Simulation summary

When CsFeO₂ (space group P2₁2₁2₁, orthorhombic) is calculated with r2SCAN linear response, Monte Carlo, the T_N (linear response) is 1057 K.